First-principles data

HSE06 run on NaLuSe₂ [R3̄m], (112̄0) surface, 6.0 Å thick finished: mean distance to the closest neighbouring atom = 2.766 Å, distance between the top and bottom atomic planes of the slab = 4.189 Å, shortest interatomic distance = 2.663 Å
HSE06+D3 run on As₂O₃ [P2₁], isolated sheet, layer count 1 finished: mean distance to the closest neighbouring atom = 1.781 Å, geometric thickness (center to center of the outermost atoms) = 2.117 Å, cell length a = 4.624 Å, unit-cell edge length b = 8.235 Å
r2SCAN run on PdNi₃In₆ [P3m1], (112̄0) surface, 8.8 Å thick finished: mean distance to the closest neighbouring atom = 2.618 Å, distance between the top and bottom atomic planes of the slab = 7.017 Å, shortest interatomic distance = 2.553 Å
r2SCAN run on YPt2Al [R-3m], (11-20) surface, 8.7 Å film finished: mean distance to the closest neighbouring atom = 2.636 Å, distance between the top and bottom atomic planes of the slab = 6.434 Å, shortest interatomic distance = 2.531 Å
r²SCAN+D3(BJ) run on ZrTi₃Se₈ [R3̄m], isolated sheet, layer count 1 finished: mean distance to the closest neighbouring atom = 2.572 Å, geometric thickness (center to center of the outermost atoms) = 3.096 Å, cell length a = 7.213 Å
PBEsol run on Na3Ba3AsSb2, (10-10) film, about 7 Å thick (on the ordered crystal's own axes), with Sr for the outermost Ba finished: mean distance to the closest neighbouring atom = 3.179 Å, geometric thickness (center to center of the outermost atoms) = 5.311 Å, substituent–host nearest-neighbor distance in the film = 3.159 Å
HSE06 run on Al₂AsBi [I4̄2d], (110) surface, 6.4 Å thick finished: mean distance to the closest neighbouring atom = 2.515 Å, distance between the top and bottom atomic planes of the slab = 5.034 Å, shortest interatomic distance = 2.421 Å
r2SCAN run on Mn₃Ni [P6₃/mmc], (0001) surface, 5.9 Å thick finished: mean distance to the closest neighbouring atom = 2.458 Å, distance between the top and bottom atomic planes of the slab = 4.761 Å, shortest interatomic distance = 2.446 Å
HSE06 run on KLi₂Sb [Pmmn], (100) surface, 14.2 Å thick finished: mean distance to the closest neighbouring atom = 2.910 Å, distance between the top and bottom atomic planes of the slab = 11.91 Å, shortest interatomic distance = 2.641 Å
r2SCAN run on Mg₃La₃Ir₂Au [P6̄2m], (101̄0) surface, 6.5 Å thick finished: mean distance to the closest neighbouring atom = 2.790 Å, distance between the top and bottom atomic planes of the slab = 5.541 Å, shortest interatomic distance = 2.719 Å
HSE06 run on Ba₂NbN₃ [C2/c], (001) surface, 6.6 Å thick finished: mean distance to the closest neighbouring atom = 2.150 Å, distance between the top and bottom atomic planes of the slab = 4.950 Å, shortest interatomic distance = 1.845 Å
r2SCAN run on Ta₂WMoP₄ [P6̄m2], (112̄0) surface, 4.9 Å thick finished: mean distance to the closest neighbouring atom = 2.436 Å, distance between the top and bottom atomic planes of the slab = 3.657 Å, shortest interatomic distance = 2.303 Å
r2SCAN run on PtGe₂ [Fm3̄m], (311) surface, 9.0 Å thick finished: mean distance to the closest neighbouring atom = 2.533 Å, distance between the top and bottom atomic planes of the slab = 7.899 Å, shortest interatomic distance = 2.442 Å
r2SCAN run on HfZrVN3 [Imm2], (010) surface, 4.4 Å film finished: mean distance to the closest neighbouring atom = 2.128 Å, distance between the top and bottom atomic planes of the slab = 2.571 Å, shortest interatomic distance = 2.079 Å
r2SCAN run on MgIrGe [P4/nmm], (100) surface, 10.2 Å thick finished: mean distance to the closest neighbouring atom = 2.527 Å, distance between the top and bottom atomic planes of the slab = 9.121 Å, shortest interatomic distance = 2.390 Å
r²SCAN+D3(BJ) run on CuZnBi [Cmcm], sheet, 1 layer finished: mean distance to the closest neighbouring atom = 2.634 Å, geometric thickness (center to center of the outermost atoms) = 6.479 Å
r2SCAN run on AuInSb [P3m1], (112̄0) surface, 6.1 Å thick finished: mean distance to the closest neighbouring atom = 2.713 Å, distance between the top and bottom atomic planes of the slab = 5.373 Å, shortest interatomic distance = 2.682 Å
PBEsol run on ScTiIr, film with its surfaces parallel to the (001) planes, film thickness ~8 Å, plane indexed on the ordered lattice, La replacing the outermost Sc atoms finished: mean distance to the closest neighbouring atom = 2.550 Å, geometric thickness (center to center of the outermost atoms) = 7.323 Å, substituent–host nearest-neighbor distance in the film = 2.917 Å
r2SCAN run on Ca2Mg3Zn [P63/mmc], (10-10) surface, 10.6 Å film finished: mean distance to the closest neighbouring atom = 3.078 Å, distance between the top and bottom atomic planes of the slab = 8.933 Å, shortest interatomic distance = 2.908 Å
r2SCAN run on Pd₇InGe₂ [I4/mmm], (100) surface, 8.0 Å thick finished: mean distance to the closest neighbouring atom = 2.535 Å, distance between the top and bottom atomic planes of the slab = 6.134 Å, shortest interatomic distance = 2.455 Å
r2SCAN run on BaAuZnIn [R3m], (112̄0) surface, 4.5 Å thick finished: mean distance to the closest neighbouring atom = 2.887 Å, distance between the top and bottom atomic planes of the slab = 2.735 Å, shortest interatomic distance = 2.573 Å
r2SCAN run on Co₅Pd₃ [R3m], (112̄0) surface, 5.2 Å thick finished: mean distance to the closest neighbouring atom = 2.403 Å, distance between the top and bottom atomic planes of the slab = 4.248 Å, shortest interatomic distance = 2.279 Å
r2SCAN run on La3In2Ga2 [C2/m], (010) surface, 8.3 Å film finished: mean distance to the closest neighbouring atom = 2.887 Å, distance between the top and bottom atomic planes of the slab = 6.608 Å, shortest interatomic distance = 2.532 Å
r2SCAN run on Pt₂AuGa₂ [P4/mbm], (100) surface, 11.1 Å thick finished: mean distance to the closest neighbouring atom = 2.554 Å, distance between the top and bottom atomic planes of the slab = 9.647 Å, shortest interatomic distance = 2.482 Å
PBEsol run on MgLa₂Ga₂, film with its surfaces parallel to the (100) planes, film thickness ~8 Å, plane indexed on the ordered lattice, Si replacing the outermost Ga atoms finished: mean distance to the closest neighbouring atom = 2.808 Å, geometric thickness (center to center of the outermost atoms) = 6.495 Å, substituent–host nearest-neighbor distance in the film = 2.519 Å
PBEsol run on ErCu₂Si₂ [I4/mmm], (100) surface, 7.8 Å thick finished: mean distance to the closest neighbouring atom = 2.450 Å, distance between the top and bottom atomic planes of the slab = 6.157 Å, shortest interatomic distance = 2.306 Å
r2SCAN run on Ta₄SiSe₈ [F4̄3m], (001) surface, 10.3 Å thick finished: mean distance to the closest neighbouring atom = 2.436 Å, distance between the top and bottom atomic planes of the slab = 8.350 Å, shortest interatomic distance = 2.347 Å
r2SCAN run on Ag₂NiGaF₈ [Cmmm], (010) surface, 11.1 Å thick finished: mean distance to the closest neighbouring atom = 1.958 Å, distance between the top and bottom atomic planes of the slab = 9.928 Å, shortest interatomic distance = 1.880 Å
r2SCAN run on Ta₃WMo₂ [Cmmm], (100) surface, 6.9 Å thick finished: mean distance to the closest neighbouring atom = 2.740 Å, distance between the top and bottom atomic planes of the slab = 4.701 Å, shortest interatomic distance = 2.700 Å
PBEsol run on Hf₃ZrCo₂ [Pmc2₁], (110) surface, 11.4 Å thick finished: mean distance to the closest neighbouring atom = 2.495 Å, distance between the top and bottom atomic planes of the slab = 10.19 Å, shortest interatomic distance = 2.423 Å
r2SCAN run on Ta2WMo [P4mm], (110) surface, 6.8 Å film finished: mean distance to the closest neighbouring atom = 2.722 Å, distance between the top and bottom atomic planes of the slab = 4.563 Å, shortest interatomic distance = 2.665 Å
PBEsol run on Cu₂NiO₃ [Pmmn], (010) surface, 9.3 Å thick (remark: not the ground state) finished: mean distance to the closest neighbouring atom = 1.949 Å, distance between the top and bottom atomic planes of the slab = 7.456 Å, shortest interatomic distance = 1.919 Å